Simulation summary

r2SCAN+rVV10 run on Mg3ZnAl3Ge2 in P-62m finished: density of states within about 0.2 eV of the Fermi level = 0.219 states/eV per atom
r²SCAN run on ScIr2Ga4 (0001) surface in R-3m, slab thickness = 6.9 Å finished: density of states within about 0.2 eV of the Fermi level = 0.579 states/eV per atom
r²SCAN run on RuNi5 (010) surface in Pmmn, slab thickness = 11.2 Å finished: density of states within about 0.2 eV of the Fermi level = 0.944 states/eV per atom, spin polarisation near the Fermi level = -51.85 %, largest spin moment on one atom = 1.526 μB
r2SCAN+SOC run on MgZr3 (001) surface in Pmmn, slab thickness = 11.0 Å finished: density of states within about 0.2 eV of the Fermi level = 0.878 states/eV per atom
MS1 run on MgSc2Fe (110) surface in P4/mmm, slab thickness = 6.6 Å finished: density of states within about 0.2 eV of the Fermi level = 1.196 states/eV per atom
PBEsol run on ScNi4As2 (001) surface in P4_2/mnm, slab thickness = 7.4 Å finished: density of states within about 0.2 eV of the Fermi level = 0.958 states/eV per atom
HSE06 run on Nb2GaC MAX phase in P6_3/mmc finished: density of states within about 0.2 eV of the Fermi level = 0.355 states/eV per atom
MGGAC run on Ta2VFe (110) surface in P4/mmm, slab thickness = 6.5 Å finished: density of states within about 0.2 eV of the Fermi level = 0.796 states/eV per atom, spin polarisation near the Fermi level = -20.32 %, largest spin moment on one atom = 1.815 μB
r2SCAN+rVV10 run on Co3PtPd2 (100) surface in C2/m, slab thickness = 5.5 Å finished: density of states within about 0.2 eV of the Fermi level = 0.861 states/eV per atom, spin polarisation near the Fermi level = -65.54 %, largest spin moment on one atom = 2.205 μB
r2SCAN+SOC run on WPd12 in Im-3, (001) surface, 7.3 Å film finished: density of states within about 0.2 eV of the Fermi level = 0.980 states/eV per atom
HSE06 run on Ag4In in R-3m (remark: doubtful) finished: density of states within about 0.2 eV of the Fermi level = 0.233 states/eV per atom
LDA run on Sc5Ag4Al in P4/mmm, (110) surface, 7.2 Å film finished: density of states within about 0.2 eV of the Fermi level = 1.185 states/eV per atom
vdW-DF3-opt1 run on Zr3Ni4Si2 in P-62m finished: density of states within about 0.2 eV of the Fermi level = 0.902 states/eV per atom
PBEsol+SOC run on EuTl3 in Pm-3m finished: density of states within about 0.2 eV of the Fermi level = 1.070 states/eV per atom, largest spin moment on one atom = 6.514 μB, largest orbital moment on one atom, in size = 0.388 μB
r2SCAN+SOC run on La2AuGe (110) surface in P4/mmm, slab thickness = 10.3 Å (remark: doubtful) finished: density of states within about 0.2 eV of the Fermi level = 0.610 states/eV per atom
LDA run on TiSiGe (001) surface in P2/c, slab thickness = 4.2 Å finished: density of states within about 0.2 eV of the Fermi level = 0.581 states/eV per atom
PBEsol run on Sc4PdZnGa2, (11-20) surface slab, approximately 9 Å thick, {110} in cubic notation, with tin replacing the outermost gallium finished: density of states within about 0.2 eV of the Fermi level = 0.766 states/eV per atom
HSE06 run on Nb3WMo2 (010) surface in Cm, slab thickness = 4.8 Å finished: density of states within about 0.2 eV of the Fermi level = 0.684 states/eV per atom
PBEsol run on ZrTi2Nb2N5 (110) surface in I4mm, slab thickness = 6.5 Å (remark: doubtful) finished: density of states within about 0.2 eV of the Fermi level = 0.438 states/eV per atom
mBEEF run on NbMoSe4 in C2/m, two-dimensional (2D) nanosheet, 1-layer finished: density of states within about 0.2 eV of the Fermi level = 0.539 states/eV per atom
HISS run on IrSn2, (311) surface slab, ~8 Å thick, outermost Sn replaced by Ga finished: density of states within about 0.2 eV of the Fermi level = 0.420 states/eV per atom
r²SCAN run on MnFe3CoNi in P4mm finished: density of states within about 0.2 eV of the Fermi level = 0.689 states/eV per atom, spin polarisation near the Fermi level = -33.37 %, largest spin moment on one atom = 2.914 μB
LDA run on Ir3Pt in P4/mmm finished: density of states within about 0.2 eV of the Fermi level = 1.044 states/eV per atom, mean Fermi velocity = 5.003 10⁵ m/s
r²SCAN run on TaAs2, (101) surface slab, thickness: approx. 10 Å finished: density of states within about 0.2 eV of the Fermi level = 0.418 states/eV per atom